DFT results

Formula, Space group, System, Theory, Remark, Result
Na3MnCr3O8, "R-3m, No. 166", -, r2SCAN+U, -, mean spins with what they induce (Mn) 3 μB; mean spins with what they induce (Cr) 3 μB
K3AgGe4, Pmmn, -, r²SCAN, -, hole mass (along c) 0.17 m_e; hole mass (along a) 0.76 m_e
Sr4MnTi3O12, "Im-3m, No. 229", -, r2SCAN+U, -, Curie Weiss temperature -18 K
CdSb2Se4, "C2/m, No. 12", -, r2SCAN+rVV10, -, hole mass (along b) 0.46 m_e; hole mass (at 17° from c) 0.55 m_e; hole mass (at 17° from the normal to the bc plane) 1.1 m_e
K2RaIrO4, "I-4m2, No. 119", -, r²SCAN, -, "sizes of spin moments (with spin-orbit coupling, Ir) 1.11 μB; sizes of spin moments (with spin-orbit coupling, O) 0.26 μB"
Rh2CrSb, "I4/mmm, No. 139", -, r²SCAN, -, net magnetic moment 0.0 μB per atom
Mg6PtIn3, "Pnnm, No. 58", -, r²SCAN, -, mean Bader basin volume (Mg) 8.2 Å³; mean Bader basin volume (Pt) 49.4 Å³; mean Bader basin volume (In) 40.5 Å³
zincospiroffite (Zn2Te3O8), -, -, r²SCAN, -, electron mass (at 12° from [10−1]) 0.77 m_e; electron mass (at 16° from [101]) 3.5 m_e; electron mass (along b) 3.9 m_e
C5H9Cl4FeN2, "P21, No. 4", -, r2SCAN+rVV10, -, electron density of states mass 17 m_e; effective density of conduction states at 300 K 1.8e+21 per cm³; distance to the next conduction band of its spin 0.01 eV; hole mass 8.5 m_e; hole density of states mass 9.5 m_e; effective density of valence states at 300 K 7.4e+20 per cm³
YZrCu, "Cmcm, No. 63", -, r²SCAN, "metallic, and in good metals electrons carry most of the heat", bulk over shear modulus 1.99; longitudinal sound speed 4.63 km/s; transverse sound speed 2.54 km/s; mean sound speed 2.83 km/s; Debye temperature 302 K; minimum lattice thermal conductivity 0.69 W/(m K)
BaIr2, P6/mmm, -, r²SCAN, -, bulk modulus 101 GPa
BaSr2Ag2Sn2, R-3m, -, r²SCAN, -, reflectance (450 nm) 46 %; reflectance (550 nm) 50 %; reflectance (633 nm) 49 %; reflectance (650 nm) 49 %
La2ScCu, "P4mm, No. 99", -, r²SCAN, -, net magnetic moment 0.0 μB per atom
Cu2ZnTeO6, "C2/c, No. 15", -, r²SCAN, -, "sizes of spin moments (with spin-orbit coupling, Cu) 0.63 μB"
Zr2InSb2, "P4/mbm, No. 127", -, r²SCAN, -, interband ε2 (3 eV) 20; interband ε2 (5 eV) 11
Ti4WIr3, "I4/mmm, No. 139", 193Ir Mössbauer effect, r²SCAN, -, mean isomer shift against Ir metal 1.37 mm/s
Y2Si3O3N4 melilite, -, -, r²SCAN, -, mean Bader charge (Y) 2.23 e; mean Bader charge (Si) 3.22 e; mean Bader charge (O) -1.64 e; mean Bader charge (N) -2.30 e
Hf4BiSbAs2, "P-6m2, No. 187", -, r²SCAN, -, quadrupole coupling size (Sb) 47.4 MHz; highest NQR line (Sb) 14.2 MHz; field gradient Vzz (As) 0.93 ×10²¹ V/m²; field gradient's asymmetry (As) 0.00; quadrupole coupling size (As) 7.00 MHz; highest NQR line (As) 3.50 MHz
Li3Pa2ZrSe6, "C2/m, No. 12", -, HSE, -, calculated band gap 0.2 eV
BiSI, P21/m, -, r2SCAN+rVV10, -, nearest neighbours (Bi–S) 2.66 Å; nearest neighbours (Bi–I) 3.22 Å
La4NiIr3, "Pmm2, No. 25", -, r²SCAN, -, states at Fermi level with spin-orbit coupling 0.46 per eV per atom; cohesive energy with spin-orbit coupling 5.53 eV/atom
NbRuAu, Cmcm, -, r²SCAN, -, volume 16 Å³ per atom
Ag13Sb2, "P-1, No. 2", 121Sb Mössbauer effect, r²SCAN, -, isomer shift against InSb (Sb) -1.35 mm/s; quadrupole coupling (Sb) -2.01 mm/s; field gradient Vzz (Sb) 4.59 ×10²¹ V/m²; field gradient's asymmetry (Sb) 0.67
Ba2Hg3Sn, "Cm, No. 8", -, r²SCAN, -, states at the Fermi level per eV per atom of its element (Ba 5d) 0.73; states at the Fermi level per eV per atom of its element (Hg 5d) 0.010; states at the Fermi level per eV per atom of its element (Sn 5s) 0.012; states at the Fermi level per eV per atom of its element (Sn 5p) 0.24
Ce2NiN2, "I4/mmm, No. 139", -, r²SCAN, -, volume 15 Å³ per atom
Ba3Co3(TeO6)(PO4)2, P321, -, r2SCAN+U shifted to the HSE06 gap, -, refractive index at long wavelengths 1.78; electronic permittivity 3.17; refractive index at 589 nm 1.81; birefringence at long wavelengths 0.027; birefringence at 589 nm 0.031; Abbe number 43
Ti3NiIr2In2Al, Amm2, -, r²SCAN, -, elastic constant (C44) 69.9 GPa; elastic constant (C55) 97.7 GPa; elastic constant (C66) 87.9 GPa
CsK2Sc(PO4)2, "P-3m1, No. 164", -, r²SCAN, -, bulk over shear modulus 1.68; longitudinal sound speed 5.89 km/s; transverse sound speed 3.40 km/s; mean sound speed 3.77 km/s; Debye temperature 458 K; minimum lattice thermal conductivity 1.2 W/(m K)
Ag2Au3In, "Cmmm, No. 65", -, r²SCAN, -, nearest neighbours (Ag–Au) 2.86 Å; nearest neighbours (Au–In) 2.88 Å
YFeNiP2, "I-4m2, No. 119", -, r²SCAN, -, mean Bader charge (Y) 1.72 e; mean Bader charge (Fe) 0.19 e; mean Bader charge (Ni) -0.08 e; mean Bader charge (P) -0.91 e
(C4H6O4)(CH4N2S)2, "P-1, No. 2", -, r2SCAN+rVV10 shifted to the HSE06 gap, -, onset of direct absorption at 1 per μm 3.76 eV; calculated onset above band gap 0.09 eV; onset of direct absorption at 10 per μm 3.87 eV; direct absorption at 589 nm 0.00 per μm; efficiency of an ideal solar cell 0.5 μm thick by direct absorption 0.4 %
Pd4BiP, "P21/m, No. 11", -, r²SCAN, -, states at Fermi level with spin-orbit coupling 0.41 per eV per atom